1. one aluminum atom incorporated on the silicon sublattice of NiSi at 4.9 Å below the Ni/Si-terminated (111) face, axes b < a < c: BEEF-vdW on rescaled rev-vdW-DF2 geometries (remark: the same calculation in rev-vdW-DF2 missed its lab check on pure metals) substitution energy (Al taken from solid Al, Si returned to solid Si) -0.13 eV
2. Nb in place of one Si atom in the top plane of the Si-terminated tetragonal MoSi2(112) surface: RPBE on rescaled rev-vdW-DF2 geometries (remark: the same calculation in rev-vdW-DF2 missed its lab check on pure metals) substitution energy (Nb taken from solid Nb, Si returned to solid Si) 1.09 eV, segregation energy (from the like site 4.4 Å deep, negative if this site is favored) -0.45 eV
3. B substituting for one Ta atom at a depth of 0.8 Å in Si-terminated TaSi2(10-12), B relaxes off the site: rev-vdW-DF2 (remark: this method missed its lab check on pure metals; a host atom moved far off its site; metastable, as the impurity lies lower away from the site) substitution energy (B taken from gaseous BH3 minus 3/2 H2, Ta returned to solid Ta) 1.97 eV
4. In_Si in δ-Ni2Si(100) (Ni termination, depth 3.1 Å), axes b < a < c: rev-vdW-DF2 (remark: this method missed its lab check on pure metals; the clean slab may be magnetic) substitution energy (In taken from gaseous InH3 minus 3/2 H2, Si returned to solid Si) -0.09 eV
5. substitutional Al impurity at a lattice site 4.6 Å beneath the (110) surface of Ta: rev-vdW-DF2 (remark: this method missed its lab check on pure metals) substitution energy (Al taken from solid Al, Ta returned to solid Ta) -0.32 eV
6. W substituting for one Si atom at a depth of 0.4 Å in Si-terminated NbSi2(10-12): rev-vdW-DF2 (remark: this method missed its lab check on pure metals) substitution energy (W taken from solid W, Si returned to solid Si) 2.86 eV, segregation energy (from the like site 4.1 Å deep, negative if this site is favored) 0.45 eV
7. substitutional Hf at a top-layer Al site of the Al-terminated γ-TiAl(110) surface, indices of the four-atom cell: RPBE on rescaled rev-vdW-DF2 geometries (remark: the same calculation in rev-vdW-DF2 missed its lab check on pure metals) substitution energy (Hf taken from solid Hf, Al returned to solid Al) 1.00 eV, segregation energy (from the like site 5.5 Å deep, negative if this site is favored) -0.38 eV
8. Ti in place of one Mo atom 4.0 Å below the stepped Mo(321) surface: r2SCAN+rVV10 on rescaled rev-vdW-DF2 geometries (remark: the same calculation in rev-vdW-DF2 missed its lab check on pure metals) substitution energy (Ti taken from solid Ti, Mo returned to solid Mo) -0.87 eV
9. substitutional Hf on one Al site 2.3 Å below the Al-terminated θ-CuAl2(001) surface: BEEF-vdW on rescaled rev-vdW-DF2 geometries (remark: the same calculation in rev-vdW-DF2 missed its lab check on pure metals) substitution energy (Hf taken from solid Hf, Al returned to solid Al) -0.18 eV, segregation energy (from the like site 4.7 Å deep, negative if this site is favored) 0.18 eV
10. Cl in place of one Ru atom 2.1 Å below the Ru(0001) surface: BEEF-vdW on rescaled rev-vdW-DF2 geometries (remark: the same calculation in rev-vdW-DF2 missed its lab check on pure metals) substitution energy (Cl taken from gaseous HCl minus ½ H2, Ru returned to solid Ru) 4.49 eV, segregation energy (from the like site 4.2 Å deep, negative if this site is favored) 0.04 eV
11. As substituting for one Si atom at a depth of 1.5 Å in Si-terminated IrSi(011), axes b < a < c: r2SCAN+rVV10 on rescaled rev-vdW-DF2 geometries (remark: the same calculation in rev-vdW-DF2 missed its lab check on pure metals) substitution energy (As taken from gaseous AsH3 minus 3/2 H2, Si returned to solid Si) 0.29 eV
12. Co/Si-terminated CoSi(100) slab with Cl substituted for one of its top-layer Si atoms, Cl relaxes off the site: rev-vdW-DF2 (remark: this method missed its lab check on pure metals; the clean slab may be magnetic) substitution energy (Cl taken from gaseous HCl minus ½ H2, Si returned to solid Si) 0.39 eV
13. substitutional Nb atom in the top layer of Ir(111): RPBE on rescaled rev-vdW-DF2 geometries (remark: the same calculation in rev-vdW-DF2 missed its lab check on pure metals) substitution energy (Nb taken from solid Nb, Ir returned to solid Ir) -1.78 eV, segregation energy (from the like site 4.4 Å deep, negative if this site is favored) 0.24 eV
14. Si-terminated Mo3Si(110) with one Si atom in the surface plane replaced by Br, Br relaxes off the site: r2SCAN+rVV10 on rescaled rev-vdW-DF2 geometries (remark: the same calculation in rev-vdW-DF2 missed its lab check on pure metals) substitution energy (Br taken from gaseous HBr minus ½ H2, Si returned to solid Si) 0.30 eV, segregation energy (from the like site 3.2 Å deep, negative if this site is favored) -5.36 eV
15. substitutional Ag impurity at a lattice site 1.9 Å beneath the (100) surface of Pd: r2SCAN+rVV10 on rescaled rev-vdW-DF2 geometries (remark: the same calculation in rev-vdW-DF2 missed its lab check on pure metals) substitution energy (Ag taken from solid Ag, Pd returned to solid Pd) -0.09 eV, segregation energy (from the like site 3.9 Å deep, negative if this site is favored) -0.04 eV
16. substitutional O at the Al site 4.2 Å below the Al/Ni-terminated NiAl(110) surface, O relaxes off the site: r2SCAN+rVV10 on rescaled rev-vdW-DF2 geometries (remark: the same calculation in rev-vdW-DF2 missed its lab check on pure metals) substitution energy (O taken from gaseous H2O minus H2, Al returned to solid Al) 3.76 eV
17. substitutional fluorine impurity on a host site 2.2 Å below the stepped (211) face of rhodium: BEEF-vdW on rescaled rev-vdW-DF2 geometries (remark: the same calculation in rev-vdW-DF2 missed its lab check on pure metals) substitution energy (F taken from gaseous HF minus ½ H2, Rh returned to solid Rh) 3.19 eV, segregation energy (from the like site 4.5 Å deep, negative if this site is favored) -0.30 eV
18. I in place of one Si atom 0.3 Å below the Si-terminated C49-TiSi2(021) surface, axes a < c < b, I relaxes off the site: rev-vdW-DF2 (remark: this method missed its lab check on pure metals; the real surface would probably be partly covered by its own adatoms) substitution energy (I taken from gaseous HI minus ½ H2, Si returned to solid Si) -1.26 eV, segregation energy (from the like site 5.1 Å deep, negative if this site is favored) -4.22 eV
19. W substituted at the Ta position in non-crystalline Ta40W35Si25, mean over sites: PBEsol on r2SCAN geometries (remark: not checked against measurements; a learned potential made the glass; only 2 sites gave a value) substitution energy (against bulk W and bulk Ta) 0.52 eV
20. B substituting for one Ta atom at a depth of 1.3 Å in Al-terminated Al3Ta(110), B relaxes off the site: r2SCAN+rVV10 on rescaled rev-vdW-DF2 geometries (remark: the same calculation in rev-vdW-DF2 missed its lab check on pure metals) substitution energy (B taken from gaseous BH3 minus 3/2 H2, Ta returned to solid Ta) 2.57 eV, segregation energy (from the like site 4.0 Å deep, negative if this site is favored) -0.03 eV
21. Hf substituting for one Ru atom at a depth of 4.3 Å in Al-terminated RuAl(100): RPBE on rescaled rev-vdW-DF2 geometries (remark: the same calculation in rev-vdW-DF2 missed its lab check on pure metals) substitution energy (Hf taken from solid Hf, Ru returned to solid Ru) 0.15 eV
22. substitutional Al atom in the top layer of Cu(110): r2SCAN+rVV10 on rescaled rev-vdW-DF2 geometries (remark: the same calculation in rev-vdW-DF2 missed its lab check on pure metals) substitution energy (Al taken from solid Al, Cu returned to solid Cu) -0.81 eV, segregation energy (from the like site 3.7 Å deep, negative if this site is favored) -0.12 eV
23. Re substituted at the Ta position in non-crystalline Ta36Si14N50, mean over sites: RPBE on r2SCAN geometries (remark: not checked against measurements; a learned potential made the glass; only 1 site gave a value) substitution energy (against bulk Re and bulk Ta) 1.13 eV
24. As substituting for one Si atom at a depth of 6.1 Å in Si-terminated CoSi2(111): rev-vdW-DF2 (remark: this method missed its lab check on pure metals; the thin clean slab is slightly more stable with its upper planes slid) substitution energy (As taken from gaseous AsH3 minus 3/2 H2, Si returned to solid Si) -0.04 eV
25. substitutional S at the Al site 2.2 Å below the Al/Ir-terminated IrAl(110) surface: r2SCAN+rVV10 on rescaled rev-vdW-DF2 geometries (remark: the same calculation in rev-vdW-DF2 missed its lab check on pure metals) substitution energy (S taken from gaseous H2S minus H2, Al returned to solid Al) 3.91 eV, segregation energy (from the like site 4.4 Å deep, negative if this site is favored) -0.95 eV
26. substitutional Zn at the Al site 4.9 Å below the Al/Sc-terminated Al3Sc(111) surface: rev-vdW-DF2 (remark: this method missed its lab check on pure metals) substitution energy (Zn taken from solid Zn, Al returned to solid Al) 0.15 eV
27. Ge in place of one Si atom 3.0 Å below the Si-terminated NiSi2(111) surface: r2SCAN+rVV10 on rescaled rev-vdW-DF2 geometries (remark: the same calculation in rev-vdW-DF2 missed its lab check on pure metals) substitution energy (Ge taken from solid Ge, Si returned to solid Si) 0.54 eV, segregation energy (from the like site 4.6 Å deep, negative if this site is favored) 0.00 eV
28. Mo substituted at the Zr position in non-crystalline Zr41Si11N48, mean over sites: RPBE on r2SCAN geometries (remark: not checked against measurements; a learned potential made the glass) substitution energy (against bulk Mo and bulk Zr) 2.72 eV
29. C substituting for one Sc atom at a depth of 4.8 Å in Sc-terminated ScSi(010), axes c < a < b, C relaxes off the site: rev-vdW-DF2 (remark: this method missed its lab check on pure metals; run without spin, though it may be magnetic; metastable, as the impurity lies lower away from the site) substitution energy (C taken from gaseous CH4 minus 2 H2, Sc returned to solid Sc) 5.94 eV
30. substitutional Mg impurity at a lattice site 4.6 Å beneath the (111) surface of Pt: rev-vdW-DF2 (remark: this method missed its lab check on pure metals) substitution energy (Mg taken from solid Mg, Pt returned to solid Pt) -2.49 eV
31. substitutional Pt impurity at a lattice site 4.6 Å beneath the (110) surface of Nb: BEEF-vdW on rescaled rev-vdW-DF2 geometries (remark: the same calculation in rev-vdW-DF2 missed its lab check on pure metals) substitution energy (Pt taken from solid Pt, Nb returned to solid Nb) -1.77 eV
32. one Ru atom replacing one Si atom 0.5 Å under the Si-terminated (112) face of WSi2 in its tetragonal form: RPBE on rescaled rev-vdW-DF2 geometries (remark: the same calculation in rev-vdW-DF2 missed its lab check on pure metals) substitution energy (Ru taken from solid Ru, Si returned to solid Si) 0.39 eV, segregation energy (from the like site 4.4 Å deep, negative if this site is favored) -1.89 eV